r2SCAN+rVV10 predicts that neutral aluminum on the iron site in TaRuFeAl [F-43m] (32-atom cell, from the pure elements) has an energy of formation of 1.1 eV.
hybrid DFT (HSE06) predicts that a neutral N vacancy (site 4 of 5) in InGa5N5As [Cm] (36-atom cell, from the pure elements) (remark: doubtful: it includes the strain energy of another functional's geometry) has an energy of formation of 1.7 eV.
SCAN gives Au6AgSn8 [R-3] a N(E) within ~0.4 eV of E_F of 0.379 states/eV per atom.
DFT (r2SCAN) predicts that the (001) facet of Co3PtNi2 [I41/amd] (10.5 Å film) has a calculated band gap of 0.0 eV.
vdW-DF2 gives a hydrogen-on-oxygen substitution in 2H delafossite YCuO2 (1 in 16) (remark: doubtful: it includes the strain energy of another functional's geometry) an energy of substitution of 6.1 eV.
EAM (force field) predicts that CuNiAl12 [R-3] has an arithmetic mean of the Voigt and Reuss shear moduli of 35.49 GPa, a VRH-averaged elastic modulus E of 94.23 GPa, a single-crystal elastic constant C11 of 143.4 GPa, a single-crystal elastic constant C12 of 68.86 GPa, a single-crystal elastic constant C13 of 62.53 GPa and a single-crystal elastic constant C33 of 144.5 GPa.
hybrid DFT (HSE06) gives the (11-20) facet of CaCoNi2Ga4 [R-3m] (8.0 Å film) an E_vac − E_F of 4.2 eV.
DFT (PBEsol) predicts that Ba2Pt6GaGe [R-3m] has a N(E) within ~0.4 eV of E_F of 0.385 states/eV per atom.
hybrid DFT (HSE06) predicts that the (001) facet of LaO3 [Cmcm] (8.3 Å film) has a calculated band gap of 2.0 eV.
SOGGA predicts that Sr2MgRh4As3 [C222] has a N(E) within ~0.4 eV of E_F of 0.561 states/eV per atom.
TASK gives AuCu4In [F-43m] a N(E) within ~0.4 eV of E_F of 0.303 states/eV per atom.
DFT (PBEsol) predicts that the (100) surface of RbSrCl2Br [P4/mbm] (11.4 Å film) has an E_surf of 0.2 J/m^2.
DFT (PBEsol) predicts that the (11-20) facet of LaInAl [P-6m2] (4.8 Å film) has a calculated band gap of 0.0 eV.
hybrid DFT (HSE06) gives an indium-on-magnesium substitution in Mg2Ni3As [P63/mmc] (1 in 12) an energy of substitution of 0.3 eV.
DFT (r2SCAN) gives the (100) facet of CrRu2 [C2/m] (13.9 Å film) an E_vac − E_F of 4.4 eV.
DFT (r2SCAN) gives an indium-on-tin substitution in Y4SnBi2 [I-42d] (1 in 4) a N(E) within ~0.4 eV of E_F of 0.841 states/eV per atom.
DFT (r2SCAN) predicts that the (10-10) facet of Ca3NiAl3Si2 [P-62m] (11.8 Å film) has an E_surf of 1.1 J/m^2.
DFT (r2SCAN) gives Ni substituting for In in In2Ge2O7 [Fd-3m] (1 in 8) an energy of substitution of 3.4 eV.
hybrid DFT (HSE06) gives a gallium-on-germanium substitution (site 2 of 4) in SnGe2Se2Te [P3m1] (1 in 12) a calculated ε(lowest unoccupied) − ε(highest occupied) of 0.000 eV.
DFT (PBEsol) gives VWSn [I4/mmm] a N(E) within ~0.4 eV of E_F of 0.857 states/eV per atom.
DFT (PBEsol) gives the (100) facet of LaZn2GaAl [Imm2] (10.5 Å film) a N(E) within ~0.2 eV of E_F of 0.582 states/eV per atom.
DFT (r2SCAN) predicts that the (100) facet of InPS2Se2 [C2] (11.8 Å film) has an electron affinity χ of 4.3 eV.
EAM (force field) predicts that the (100) facet of Ni3Fe [P4/nmm] (3.7 Å film) has an E_surf of 2.0 J/m^2.
DFT (LDA) gives Fe2P-type Pd2Ge a mean atomic volume of 14 Å3/atom.